compound, symmetry, case, theory, remark, workfunction [eV]
monoclinic V₅Mo₇(1 0 0) surface, C2/m, 19.4 Å thick film, r2SCAN+SOC, -, 4.63
orthorhombic MoCr(0 1 0) surface, Cmmm, 12.8 Å thick film, TASK, -, 4.25
hexagonal WCoGe(10-10) surface, P-62m, 20.7 Å thick film, hybrid DFT (HSE06), -, 4.39
orthorhombic ZrIrAs(1 0 0) surface, Imm2, 4.1 Å thick film, DFT (PBEsol), -, 4.38
tetragonal TiWCu(1 0 0) surface, P4/nmm, 4.7 Å thick film, DFT (r2SCAN), -, 3.83
trigonal AgMnSe₂(10-10) surface, P-3m1, 9.8 Å thick film, DFT (r2SCAN), -, 5.53
hexagonal Nb₄AlC₂As(11-20) surface, P-6m2, 6.4 Å thick film, DFT (PBEsol), -, 3.84
NbCr₂Se₆, -, "neutral selenium vacancy defect (next to 1 Cr and 2 Nb) in a sheet, 27-atom supercell", DFT (r2SCAN), doubtful, 5.35
orthorhombic La₂PtPd₂(0 0 1) surface, Immm, 12.1 Å thick film, vdW-DF3-opt2, -, 2.68
triclinic LaPd₈In₂(0 1 0) surface, P-1, 6.2 Å thick film, hybrid DFT (HSE06), doubtful, 4.53
Ca₂Ag, -, "(10-10) film, roughly 7 Å in thickness, outermost Ca sites occupied by La", DFT (PBEsol), -, 2.86
monoclinic Cu₂SiS₃(0 1 0) surface, Cc, 5.5 Å thick film, DFT (PBEsol), -, 5.43
orthorhombic MgRh₂Si(0 0 1) surface, Cmcm, 10.5 Å thick film, HISS, doubtful, 3.82
orthorhombic Zr₃As₂(0 0 1) surface, Pnma, 10.1 Å thick film, DFT (LDA), -, 4.17
tetragonal ScTa₄Fe₅(1 0 1) surface, P4/mmm, 8.9 Å thick film, DFT (r2SCAN), doubtful, 4.01
Mg3Ru2PtSn3, P-62m, "(10-10) surface, 19.4 Å film", DFT (r2SCAN), -, 4.17
Nb₄W₃, -, "(0001) film, ~13 Å thick ({111} of the parent cubic lattice), outermost W replaced by V", mBEEF, doubtful: the result may owe much to the strain of another method's geometry, 4.06
tetragonal Sr₂Mn₃As₂O₂(1 0 0) surface, I4/mmm, 5.8 Å thick film, DFT (r2SCAN), doubtful, 3.23
tetragonal YHf₄Ru₅(1 1 0) surface, P4/mmm, 4.6 Å thick film, HSE03, -, 4.07
tetragonal RuIr₃(1 1 0) surface, P4/mmm, 5.7 Å thick film, HISS, -, 5.31
Ca3Ni2Ga3, C2/m, "(010) surface, 4.1 Å film", DFT (PBEsol), -, 2.54
orthorhombic VPd₅(1 0 0) surface, Cmmm, 5.8 Å thick film, DFT (PBEsol), -, 4.85
tetragonal CaLaS₂(1 1 0) surface, P4/mmm, 14.3 Å thick film, hybrid DFT (HSE06), -, 1.89
Rh₂Pd₃, -, "(0001) film, ~11 Å thick ({111} of the parent cubic lattice), outermost Rh replaced by Co", MS1, doubtful: the cell isn't fully relaxed, 4.81